First-principles data

Sc3GaO4 in R-3
functional: r2SCAN meta-GGA
density: 4.26 g/cm³
energy above competing phases: 106 meV/atom
cohesive energy: 6.48 eV/atom
states at Fermi level: 0.07 per eV per atom